Simulation summary

According to r2SCAN, 6H-ZnS (+3% [11-20] uniaxial strain) has a calculated smallest direct gap of 2.619 eV. Experiment gives unstrained ZnS (6H, P63mc) a band gap of 3.84 eV.

According to GW (G0W0@HSE06), InAl4PSb4 (space group I-4) (at 1 gigapascals) has a calculated smallest direct gap of 2.150 eV.